Calculations on the MgNiSi (010) surface in Pnma (t_film = 4.0 Å) with r²SCAN yield a specific surface energy of 1.40 J/m^2.
With HSE06, we obtain for the (110) surface of Ru2NiAl2 in I4mm (8.3 Å film) (remark: doubtful: it includes the strain energy of another functional's geometry) a specific surface energy of 2.05 J/m^2.
Calculations on a 2D form of ScSb3Se4Te2 with r²SCAN (remark: doubtful) yield a valence band maximum below the vacuum level of 5.85 eV.
With PET-OMAD-S (machine-learned potential), we obtain for the (100) surface of Ir3Zn in I4/mmm (5.7 Å film) a specific surface energy of 2.60 J/m^2.
Calculations on the TaRh (101) surface in P4/mmm (t_film = 9.1 Å) with r2SCAN+SOC (remark: doubtful: the cells may differ in a second way, such as a distortion that only some of them made, so their differences needn't come from the stated change) yield a N(E) within ~0.2 eV of EF of 0.848 states/eV per atom.
Calculations on Mn3Fe4 in C2/m with PBEsol (remark: without LO-TO splitting) yield a highest Γ-point phonon frequency of 327 cm-1.
Calculations on CdHgZn6Te7Se in Cm with r²SCAN yield an average volume per atom of 29.4 Å^3/atom.
With LDA, we obtain for the BaMoO4 (001) surface in P21/m (t_film = 14.9 Å) an electron affinity χ of 1.87 eV.